Computed values

PBEsol predicts that Co₃Cu₂Ni in C2/m (keeping the Co₃Cu₂Al lattice) has a mean distance to the closest neighbouring atom of 2.467 Å and a mean bond length between the Ni site and its 12 nearest neighbours of 2.508 Å.
r2SCAN gives HfZr2Co9 in R-3m (+2% biaxial strain in the (0001) plane, other dimensions held) a mean distance to the closest neighbouring atom of 2.468 Å, a shortest Hf–neighbor distance in the first coordination shell of 2.783 Å and a d_max from Hf to its first coordination shell of 3.241 Å.
r2SCAN gives TiCr₅Ga₂ in P-4m2 (remark: doubtful) a mean distance to the closest neighbouring atom of 2.326 Å.
r2SCAN predicts that Y2Pt4In3 in P-3m1 (on the lattice of Y2Co4In3) has a mean distance to the closest neighbouring atom of 2.748 Å and a mean first-shell distance ⟨R⟩ for the Pt site of 2.906 Å.
r2SCAN gives TiRh3 in Pm-3m (+3.6% biaxial strain in the (110) plane, other dimensions held) a mean distance to the closest neighbouring atom of 2.705 Å, a shortest Ti–neighbor distance in the first coordination shell of 2.705 Å and a d_max from Ti to its first coordination shell of 2.802 Å.
r2SCAN gives Sr₂Mg₂SiSn in P2₁/m (keeping the Sr₂Mg₂SiGe lattice) a mean distance to the closest neighbouring atom of 2.951 Å and a mean bond length between the Sn site and its 4 nearest neighbours of 2.888 Å.
HSE06+D3 gives C₂H₄O₂SSe in Pc (-3% strain along the [010] axis, no transverse cell relaxation) a mean distance to the closest neighbouring atom of 1.277 Å, a shortest O–neighbor distance in the first coordination shell of 1.432 Å and a d_max from O to its first coordination shell of 1.432 Å.
r2SCAN gives MgCdS2 in P4/mmm (on the lattice of MgCdSe2) a mean distance to the closest neighbouring atom of 2.797 Å and a mean bond length between the S site and its 6 nearest neighbours of 2.798 Å.